## Li2RbBiI6 (Fm-3m)
SevenNet-0 (machine-learned potential) results
enthalpy of formation: -0.8 eV/atom

## GaVC2 (P3m1)
PET-OMAD-S (machine-learned potential) results
average volume per atom: 12 Å^3/atom

## AlTaO4 (aluminum tantalate) (Cmc21)
HSE06@PBE results
theoretical band gap: 5.0 eV

## FeCoPdNi (Pmmm), -1% uniaxial strain along [100]
DFT-PBE results
DOS near EF (about ±0.2 eV): 0.660 states/eV per atom
DOS spin polarization near EF: -57.19 %
largest on-site spin moment: 2.886 μ_B

## MoReTe4 (Cm)
DFT-PBEsol results
DOS near EF (about ±0.2 eV): 0.417 states/eV per atom

## ordered Cd0.8Hg0.2S (Imm2), ε_biax = +2% in the (001) plane
PET-MAD-S 1.6+D3(BJ) (machine-learned potential) results
min. optical phonon freq. at Γ (imag. as negative): 26.12 cm⁻¹

## GeHfO4 (P21)
DFT-PBE results
remark: doubtful
hole eff. mass (directional harmonic avg.): 3.064 m0

## MnZn4S5 (P3m1), ε_biax = -0.8% in the (11-20) plane
DFT-PBE results
magnetic moment: 0.5 Bohr magnetons per atom

## 6H-SiC (P63mc)
rev-vdW-DF2 results
enthalpy of formation: -0.3 eV/atom
experiment: formation enthalpy = -0.338 eV/atom (6H, 298 K)

## KBiSn2O6 (P4/mmm)
mBJ results
remark: doubtful
hole eff. mass (directional harmonic avg.): 2.071 m0

## AlB7P8 (P-6m2)
PBE+D3(BJ) results
average volume per atom: 16 Å^3/atom

## GaSn (I-4m2)
DFT-r2SCAN results
min. optical phonon freq. at Γ (imag. as negative): 33.80 cm⁻¹

## SbAlNP (R3m)
DFT-r2SCAN results
theoretical band gap: 0.2 eV

## LiCuI2 (Pmn21)
PET-OMAD-S (machine-learned potential) results
remark: without LO-TO splitting
top zone-centre optical mode: 308 cm⁻¹

## Ca2ZrTiO6 (Fm-3m)
SevenNet-l3i5 (machine-learned potential) results
average volume per atom: 13 Å^3/atom

## Ge2Al2Se5 (P-3m1)
rev-vdW-DF2 results
average volume per atom: 22 Å^3/atom

## rock salt scandium antimonide
PET-MAD-S 1.6 (machine-learned potential) results
remark: without LO-TO splitting
top zone-centre optical mode: 202 cm⁻¹

## IrAl (Pm-3m), on the lattice of NiAl
DFT-PBEsol results
remark: without LO-TO splitting
top zone-centre optical mode: 386 cm⁻¹

## Na2VAlO4 (C2/m), spin polarisation off
DFT-PBE results
DOS near EF (about ±0.4 eV): 0.575 states/eV per atom

## CaNi4Si (P6/mmm)
DFT-PBE results
largest on-site spin moment: 0.000 μ_B

## AgAuF4 (I4/mcm), +2% biaxial strain in the (001) plane, other dimensions held
vdW-DF-cx results
theoretical band gap: 0.7 eV

## CoCuSn2 (P-3m1), ε_biax = -1% in the (11-20) plane
DFT-PBEsol results
DOS near EF (about ±0.2 eV): 0.625 states/eV per atom
avg. Fermi velocity vF: 5.507 10⁵ m/s
strain-induced change in total energy: 1.963 meV/atom
mean in-plane stress σ∥ (positive = tensile): -1.645 GPa

## Pt3Fe (R-3m)
optB86b-vdW results
theoretical band gap: 0.0 eV

## ZrVW (Imma)
DFT-PBE results
DOS near EF (about ±0.2 eV): 1.201 states/eV per atom